Calculated properties

reaction of the H2PO4⁻ anion with Si(OSiH3)2(OH)–OH (model compound for SiO2) that cleaves the Si–O linkage in water, with 3 extra explicit water molecules and 1 M etchant, via an associative route other than the lowest route identified / PBE0-D3(BJ)/SMD//B3LYP-D4 (remark: this method missed its lab check) / Gibbs free energy of activation ΔG‡ at 25 °C for the greatest climb from the reactants or any previously reached minimum 50.0 kJ/mol
amorphous Ga-Zn oxide (Ga:Zn = 2:1), O atom (bonded to 3 Ga and 1 Zn; 3.71 Å from the defect) at an O vacancy with one H 3.5 Å away (charge -1; as H on metal; the missing O was bonded to 2 Ga and 1 Zn; the metals nearest to the vacant site are Ga at 1.3 Å, Ga at 1.8 Å, Zn at 2.1 Å, Ga at 3.2 Å and Ga at 3.5 Å) / r²SCAN (remark: such values missed their lab check; a learned potential made the glass; metals trap two of the electrons) / ¹⁷O quadrupolar coupling constant C_Q 3.40 MHz / electric-field-gradient (EFG) asymmetry η 0.66
antipolar orthorhombic (Pbca) HfO2 with S on 3.12% of the anion sites, σ = 0, Hf32O62S2 supercell / GGA-PBEsol (remark: not checked against measurements) / shortest pseudocubic lattice parameter 5.016 Å / intermediate pseudocubic lattice constant 5.069 Å / longest edge of the pseudocubic cell 5.258 Å
monoclinic hafnium oxide in P21/c, No. 14, niobium substitutional on hafnium paired with a silicon substitutional on hafnium, spin magnetic moments of 1 and 2 μB in charge states 0 and -1, respectively, metastable in charge state -1 / HISS (remark: this method missed its lab check) / E(-/0) - E_VBM 5.55 eV / E_CBM - E(-/0) 1.02 eV
2H-aluminum nitride, boron substitutional on aluminum paired with an oxygen substitutional on nitrogen, charge 0, spin 1/2, about Cs symmetry, nucleus: Al with 4 N at 1.89 to 1.92 Å, 3.11 Å from the atom with the most spin, mean of 2 alike / r²SCAN on HSE06 geometries / quadrupole coupling constant CQ(²⁷Al) 1.82 MHz / net spin within the atom's Voronoi cell 0.014 electrons
a Si dangling bond (backed by three C) near the interface of SiO2 on the polar faces of 4H-SiC (model 3), 0.6 Å into the 4H-SiC from interface 1, the Si face, (0001), of 4H-SiC against SiO2, total charge 0, reaction: Si• + H2O → Si-OH + H / RPBE (remark: one path at one site in one model; the released atom ends up bonded, not free; not checked against measurements) / energy of reaction (final minus initial state) -1.93 eV
near-interface arsenic vacancy at the Al2O3/In0.5Ga0.5As(001) interface with cation termination, In0.5Ga0.5As side, 7.9 Å from interface 1, i.e. the upper (001) face of In0.5Ga0.5As with cation termination meeting Al2O3 / HISS (remark: one site in one model; one charge is only metastable; the defect moves or rebonds away from this site; the same calculation in HSE06 missed its lab check) / defect transition level (-1/-3) above EV of In0.5Ga0.5As 1.27 eV / defect transition level (-2/-3) above EV of In0.5Ga0.5As 1.14 eV
gas-phase reaction Cu(thd) → Cu + thd, thd: 2,2,6,6-tetramethyl-3,5-heptanedionato / CCSD(T)//PBE0-D3(BJ) (remark: not checked against measurements; the program warned about an electronic state) / bond dissociation enthalpy, ΔH_298 365.1 kJ/mol
amorphous In-Ga oxide (In:Ga = 3:1), O atom (bonded to 4 In; 3.57 Å from the defect) at an O vacancy holding one H (charge +1; as H on metal; the missing O was bonded to 4 In; nearest metals In at 1.9 Å, In at 2.3 Å, In at 2.6 Å, In at 2.8 Å and In at 3.3 Å) / LAK on r²SCAN geometries (remark: such values missed their lab check; a learned potential made the glass) / ¹⁷O quadrupolar coupling constant C_Q -2.57 MHz
cubic BN (F-43m) with Ge on 3.12% of the B sites (2.7×10²¹ cm⁻³), periodic array of neutral dopants, at the undoped r2SCAN lattice, no spin-orbit coupling / HSE06 on r²SCAN geometries (remark: not checked against measurements) / height of the Fermi level above the conduction band bottom 0.781 eV
(0001) face of beta-Si3N4 carrying 6.0 NH2 and 6.0 NH groups per square nanometer, etch step (*N)2(*NH)SiH + HF(g) + H2O(g) → (*N)2SiHF···*NH2 + H2O(g) (HF adding across the Si-N back bond (to *NH), with H2O as the proton's relay), 1.50 nm² slab model / transition-state theory on rev-vdW-DF2//r²SCAN+rVV10 (remark: r2SCAN+rVV10 missed its lab check on barriers; the products lie above the transition state) / common logarithm of the rate coefficient in s⁻¹ for crossing the barrier from the adsorbed state at 25 °C -3.8 / common logarithm of the rate coefficient in s⁻¹ for crossing the barrier from the adsorbed state at 250 °C 3.1 / common logarithm of the rate coefficient in s⁻¹ for crossing the barrier from the adsorbed state at 600 °C 6.8
CH2CH* + O* → C2H2* + OH* step on the (100) surface of Ir / harmonic transition-state theory on r²SCAN+rVV10//rev-vdW-DF2 (remark: the same calculation in rev-vdW-DF2 missed its lab check on barriers) / log10 of the forward rate constant in s⁻¹ at 200 °C, per site at unit coverages 2.1 / log10 of the forward rate constant in s⁻¹ at 300 °C, per site at unit coverages 4.1 / log10 of the forward rate constant in s⁻¹ at 400 °C, per site at unit coverages 5.4 / log10 of the reverse reaction rate per site in s⁻¹ at unit coverages and 300 °C -2.5
monoclinic zirconia in P21/c, No. 14, nitrogen substitutional on oxygen, 3-fold Zr-coordinated O site, mean distance 2.09 Å, total magnetic moment 0 μB for q = +3 and 1 μB for q = +2, metastable configuration for q = +3 / HSE (remark: one charge is never the lowest (negative U); a lower electronic state was found; the host also self-traps holes; such barriers missed their lab check, and real ones can be far lower) / classical hole capture barrier at charge +2 from the configuration coordinate diagram 0.07 eV / Marcus-theory energy barrier to hole capture, initial charge +2 0.08 eV
(111) CdF2 surface, ligand transfer F* + AlCl(CH3)2 → Cl* + AlF(CH3)2, which hands Cl to a top Cd atom (originally bonded to 7 F), A = 1.50 nm² per surface cell / r²SCAN+rVV10 (remark: not checked against measurements) / energy of the deepest minimum found relative to the separated reactants -3.02 eV / energy change from the most tightly bound state found to the separated products 2.04 eV
elementary step HCHO* → HCO* + H* at the Al/Ru-terminated (110) surface of RuAl / harmonic transition-state theory on RPBE//rev-vdW-DF2 / log10 of the reverse reaction rate per site in s⁻¹ at unit coverages and 300 °C 7.5 / log10 of the reactive sticking probability at 300 °C 0.0
the reaction Rh(C2H4)2(Cp)* → Rh(C2H4)(Cp)* + C2H4* on Rh(111) precovered with 5.1 O per nm², 1.57 nm² cell / optB88-vdW//rev-vdW-DF2 (remark: the same calculation in rev-vdW-DF2 missed its lab check on clean surfaces' barriers; any barrier to entering the layer is left out; only an estimate, as no saddle converged) / ETS relative to the gas-phase reactant -0.02 eV